{"compound": "Ni-Au-Sn compound NiAuSn2", "space_group": "Pmmn, no. 59", "method": "DFT (LDA)", "density of states within about 0.2 eV of the Fermi level [states/eV per atom]": 0.439}
{"compound": "Ta-Nb-Co compound TaNbCo", "space_group": "Fmmm, no. 69", "system": "(110) face, 6.4 Å thin film", "method": "r2SCAN+rVV10", "density of states within about 0.2 eV of the Fermi level [states/eV per atom]": 1.054}
{"compound": "NpPd2Si2", "space_group": "I4/mmm", "system": "(100) surface, 4.0 Å film", "method": "MS-B86bl", "remark": "not the ground state", "density of states within about 0.2 eV of the Fermi level [states/eV per atom]": 1.356, "spin polarisation near the Fermi level [%]": 50.85, "largest spin moment on one atom [μB]": 3.831}
{"compound": "VZrCN", "space_group": "R-3m", "system": "(11-20) surface, 7.7 Å film", "method": "vdW-DF3-opt1", "density of states within about 0.2 eV of the Fermi level [states/eV per atom]": 0.561}
{"compound": "Fe-Pd-Ni compound FePd2Ni6", "space_group": "C2/m, no. 12", "system": "(001) face, 10.8 Å thin film", "method": "DFT-HSE06", "remark": "doubtful: the run may have ended in a false, metastable or unconverged electronic or spin state", "density of states within about 0.2 eV of the Fermi level [states/eV per atom]": 0.261, "spin polarisation near the Fermi level [%]": -21.19, "largest spin moment on one atom [μB]": 3.563}
{"compound": "PdCrO4 (palladium chromium oxide)", "space_group": "I4_1md, no. 109", "system": "(100) face, 9.5 Å thin film", "method": "optB88-vdW", "density of states within about 0.2 eV of the Fermi level [states/eV per atom]": 0.426, "spin polarisation near the Fermi level [%]": 40.90, "largest spin moment on one atom [μB]": 1.696}
{"compound": "CaCuO2 (calcium copper oxide)", "space_group": "Cmmm, no. 65", "system": "(110) face, 13.5 Å thin film", "method": "r2SCAN+D3(BJ)-ATM", "density of states within about 0.2 eV of the Fermi level [states/eV per atom]": 0.552}
{"compound": "dimolybdenum carbide", "space_group": "Pnnm, no. 58", "system": "(010) face, 5.2 Å thin film", "method": "DFT-HSE06", "density of states within about 0.2 eV of the Fermi level [states/eV per atom]": 0.639}
{"compound": "Ca-Ag-Ga compound CaAg3Ga3", "space_group": "P2_1/m, no. 11", "system": "(010) face, 8.7 Å thin film", "method": "DFT-HSE06", "density of states within about 0.2 eV of the Fermi level [states/eV per atom]": 0.352}
{"compound": "Y2GaTe (yttrium gallium telluride)", "space_group": "R-3m, no. 166", "system": "(11-20) face, 10.1 Å thin film", "method": "rev-vdW-DF2", "density of states within about 0.2 eV of the Fermi level [states/eV per atom]": 0.630}
{"compound": "RhSn2", "space_group": "I4/mcm", "system": "(101) surface, 10.6 Å film", "method": "rev-vdW-DF2", "density of states within about 0.2 eV of the Fermi level [states/eV per atom]": 0.582}
{"compound": "MnFeS2 (manganese iron sulfide)", "space_group": "P-4m2, no. 115", "method": "DFT (LDA)", "density of states within about 0.2 eV of the Fermi level [states/eV per atom]": 1.320, "mean Fermi velocity [10⁵ m/s]": 1.852, "spin polarisation near the Fermi level [%]": -54.76, "largest spin moment on one atom [μB]": 0.936}
{"compound": "Ca-Au-Al compound CaAu2Al", "space_group": "Pnma, no. 62", "system": "(100) face, 7.5 Å thin film", "method": "r2SCAN+SOC", "density of states within about 0.2 eV of the Fermi level [states/eV per atom]": 0.459}
{"compound": "Ni-Cu-Al compound Ni4CuAl3", "space_group": "P4/mmm, no. 123", "system": "(110) face, 8.1 Å thin film", "method": "DFT (LDA)", "density of states within about 0.2 eV of the Fermi level [states/eV per atom]": 0.558}
{"compound": "Ni-Cu-Al compound Ni2CuAl4", "space_group": "R-3m, no. 166", "method": "DFT (LDA)", "density of states within about 0.2 eV of the Fermi level [states/eV per atom]": 0.342}
{"compound": "CaYS2 (calcium yttrium sulfide)", "space_group": "P4/mmm, no. 123", "system": "(110) face, 5.5 Å thin film", "method": "DFT-HSE06", "density of states within about 0.2 eV of the Fermi level [states/eV per atom]": 0.228}
{"compound": "UAsS", "space_group": "P4/nmm, no. 129", "method": "DFT (LDA)", "density of states within about 0.2 eV of the Fermi level [states/eV per atom]": 1.727, "spin polarisation near the Fermi level [%]": 74.07, "largest spin moment on one atom [μB]": 1.792, "lab value": "ordered moment 1.14 μB (for U, neutron diffraction)"}
{"compound": "TiVSn", "space_group": "I4/mmm", "system": "(001) surface, 21.4 Å film", "method": "DFT-HSE06", "density of states within about 0.2 eV of the Fermi level [states/eV per atom]": 0.389}
{"compound": "Co-Ag-Cu compound CoAgCu4", "space_group": "P4mm, no. 99", "system": "(110) face, 5.5 Å thin film", "method": "DFT-HSE06", "density of states within about 0.2 eV of the Fermi level [states/eV per atom]": 0.258, "largest spin moment on one atom [μB]": 2.074}
{"compound": "Pt-Sn compound PtSn2", "space_group": "P2_1/c, no. 14", "system": "(001) face, 12.0 Å thin film", "method": "DFT-PBEsol", "density of states within about 0.2 eV of the Fermi level [states/eV per atom]": 0.385}
{"compound": "Y3FeAg", "system": "(010) film, about 8 Å thick (on the ordered crystal's own axes), with Cu for the outermost Ag", "method": "DFT-HSE06", "density of states within about 0.2 eV of the Fermi level [states/eV per atom]": 0.647, "spin polarisation near the Fermi level [%]": -5.70, "largest spin moment on one atom [μB]": 2.572}
{"compound": "Ba3LaS4 (barium lanthanum sulfide)", "space_group": "P2/c, no. 13", "system": "(110) face, 11.1 Å thin film", "method": "vdW-DF2", "density of states within about 0.2 eV of the Fermi level [states/eV per atom]": 0.327}
{"compound": "Ag-Al compound AgAl3", "space_group": "P4/nmm, no. 129", "method": "DFT-PBEsol", "density of states within about 0.2 eV of the Fermi level [states/eV per atom]": 0.349}
{"compound": "Bi3SeS3", "space_group": "P21/m", "system": "(010) surface, 3.8 Å film", "method": "HSEsol", "remark": "doubtful", "density of states within about 0.2 eV of the Fermi level [states/eV per atom]": 0.255}